Calculated properties

Ta2WMn5Al in Imma
functional: r2SCAN
E_form: -0.1 eV/atom

VWN3 in Pca21
functional: r2SCAN+rVV10
computed smallest direct gap: 0.42 eV

Ni6GeSb in Fm-3m
functional: r2SCAN
E_form: -0.1 eV/atom

PdScTe3 in R-3m
functional: r2SCAN+rVV10
magnetic moment per atom: 0.0 Bohr magnetons per atom